Crystal & Space group & System & Functional & Remark & Result \\
\hline
orthorhombic NbMo₃ & Immm & - & PBEsol & - & DOS within ~0.4 eV of EF 0.523 states/eV per atom; G_VRH 111.8 GPa; Hill-averaged Young's modulus 292.9 GPa; VRH Poisson's ratio 0.310; polycrystalline longitudinal sound velocity 6.367 km s⁻¹; transverse wave speed cT in a polycrystalline solid 3.341 km s⁻¹ \\
orthorhombic AuGa & Pnma & Pb-for-Ga substitution (Pb_Ga), 1 in 16 & HSE06 & doubtful: it relaxed to a cell whose proportions differ from the given one's by over 8% & DOS within ~0.4 eV of EF 0.219 states/eV per atom \\
tetragonal LaRhAsO & P4/nmm & Sb-for-As substitution (Sb_As), 1 in 8 & HSE06 & - & DOS within ~0.4 eV of EF 0.352 states/eV per atom \\
monoclinic ordered MoSi₀.₅Ge₁.₅ & Cm & neutral Si-site vacancy (V_Si), 36-atom cell & r2SCAN & - & DOS within ~0.4 eV of EF 0.362 states/eV per atom \\
triclinic Sr₃Zn₃Ga & P1̄ & - & r2SCAN & - & DOS within ~0.4 eV of EF 0.624 states/eV per atom \\
trigonal Sr₂CaAg₃ & P3̄m1 & - & r2SCAN & - & DOS within ~0.4 eV of EF 0.688 states/eV per atom \\
monoclinic ZrTi₄Mn & C2/m & Ta-for-Zr substitution (Ta_Zr), 16.7% Ta & HSE06 & - & DOS within ~0.4 eV of EF 0.555 states/eV per atom \\
monoclinic MoNbAs₃ & C2/m & P-for-As substitution (P_As) (next to 3 Mo and 1 Nb), 1 in 18 & BEEF-vdW & - & DOS within ~0.4 eV of EF 0.494 states/eV per atom \\
tetragonal HfZr₂Zn₃ & P4/mmm & neutral Zr-site vacancy (V_Zr), 24-atom cell & r2SCAN & - & DOS within ~0.4 eV of EF 0.676 states/eV per atom \\
orthorhombic ZrTaCo₂Ni₂ & Imm2 & - & BEEF-vdW & doubtful: the average over energy may be far from the value at the Fermi level itself, and can even change the other way & DOS within ~0.4 eV of EF 1.286 states/eV per atom \\
orthorhombic SrMg₄Zn & Pmma & neutral Mg-site vacancy (V_Mg) (next to 8 Mg, 2 Sr and 2 Zn), 24-atom cell & HLE17 & - & DOS within ~0.4 eV of EF 0.517 states/eV per atom \\
tetragonal Co₂NiGa₃ & P4/mmm & - & GAM & - & DOS within ~0.4 eV of EF 0.538 states/eV per atom \\
orthorhombic Ti₃Ru₄Al & Pmmm & - & LDA & - & DOS within ~0.4 eV of EF 0.429 states/eV per atom \\
monoclinic Sr₃MgAg₈ & Cm & neutral Ag-site vacancy (V_Ag) (site 2 of 4), 36-atom cell & HSEsol & - & DOS within ~0.4 eV of EF 0.414 states/eV per atom \\
trigonal AgAl₅ & P3m1 & neutral B interstitial (Bᵢ), 48-atom cell & r2SCAN & - & DOS within ~0.4 eV of EF 0.341 states/eV per atom \\
orthorhombic InB₄P₅ & Imm2 & Cd-for-In substitution (Cd_In), 1 in 5 & r²SCAN+SOC & - & DOS within ~0.4 eV of EF 0.085 states/eV per atom \\
hexagonal Co₃N & P6₃22 & H-for-N substitution (H_N), 1 in 6 & r2SCAN & - & DOS within ~0.4 eV of EF 0.989 states/eV per atom; spin polarisation of the electronic states near the Fermi level -67.90 %; total spin moment ms of the cell 25.7 μ_B; max. atomic spin moment ms 1.802 μ_B \\
triclinic Hf₂Zr₃Se₇Te₃ & P1 & P-for-Se substitution (P_Se) (site 4 of 7), 1 in 14 & rev-vdW-DF2 & - & DOS within ~0.4 eV of EF 0.178 states/eV per atom \\
rhombohedral LiSnS₂ & R3̄m & neutral native Li interstitial (Liᵢ), 28-atom cell & SG4 & - & DOS within ~0.4 eV of EF 0.289 states/eV per atom \\
hexagonal LaCu₂Al₃ & P6/mmm & Ag-for-Cu substitution (Ag_Cu), 1 in 18 & HSE06 & - & DOS within ~0.4 eV of EF 0.243 states/eV per atom \\
cubic KCuF₃ & - & - & HSE06 & - & DOS within ~0.4 eV of EF 0.268 states/eV per atom \\
orthorhombic Sc₅Ga₂Si & Fmmm & Nb-for-Sc substitution (Nb_Sc) (11-fold site), 1 in 20 & OFR2 & - & DOS within ~0.4 eV of EF 1.024 states/eV per atom \\
Zr4C3Si & P63/mmc & - & r²SCAN+D3(BJ)-ATM & doubtful & DOS within ~0.4 eV of EF 0.198 states/eV per atom \\
cubic U₃Pt₃Sn₄ & I4̄3d & Au-for-Pt substitution (Au_Pt), 8.33% Au & PBEsol & not the ground state & DOS within ~0.4 eV of EF 2.084 states/eV per atom; spin polarisation of the electronic states near the Fermi level 47.56 %; total spin moment ms of the cell 10.18 μ_B; max. atomic spin moment ms 1.220 μ_B \\